First-principles data

Calculations on NaCu6InO8 [Pm-3, cubic] with HSE yield a largest unsigned sphere-projected magnetic moment among copper sites of 0.68 μB.

Calculations on TlHoCoCl6 [P312] with HSE (remark: 4f moments left out) yield a largest unsigned sphere-projected magnetic moment among cobalt sites of 2.70 μB.

Calculations on ScInVCl6 [P-31c, trigonal] with HSE yield a largest unsigned sphere-projected magnetic moment among vanadium sites of 2.49 μB.

With HSE, we obtain for MgCoF5 [C2/c, monoclinic] a largest unsigned sphere-projected magnetic moment among cobalt sites of 3.18 μB and a largest unsigned sphere-projected magnetic moment among fluorine sites of 0.14 μB.

Calculations on LiCrF4 [P2_1/c, monoclinic] with HSE yield a largest unsigned sphere-projected magnetic moment among chromium sites of 2.39 μB.

With HSE, we obtain for Bi3CoO6 [Cmc2_1, orthorhombic] a largest unsigned sphere-projected magnetic moment among cobalt sites of 2.82 μB and a largest unsigned sphere-projected magnetic moment among oxygen sites of 0.26 μB.

Calculations on Ba2N2Te [C2/m] with HSE yield a largest unsigned sphere-projected magnetic moment among nitrogen sites of 0.25 μB.

Calculations on CeGd2TaO7 [Cmcm, orthorhombic] with HSE yield a largest unsigned sphere-projected magnetic moment among gadolinium sites of 6.84 μB and a largest unsigned sphere-projected magnetic moment among cerium sites of 0.94 μB.

Calculations on MgZn6Mn12O24 [P1, triclinic] with HSE yield a largest unsigned sphere-projected magnetic moment among manganese sites of 4.04 μB and a largest unsigned sphere-projected magnetic moment among oxygen sites of 0.14 μB.

With HSE, we obtain for Na2BaUF8 [P1, triclinic] a largest unsigned sphere-projected magnetic moment among uranium sites of 1.70 μB.

Calculations on Ca3CeTi4O12 [Pm] with HSE yield a largest unsigned sphere-projected magnetic moment among cerium sites of 0.92 μB and a largest unsigned sphere-projected magnetic moment among titanium sites of 0.18 μB.

Calculations on CaPdO(AsO4) [P-1, triclinic] with HSE yield a largest unsigned sphere-projected magnetic moment among palladium sites of 0.66 μB and a largest unsigned sphere-projected magnetic moment among oxygen sites of 0.25 μB.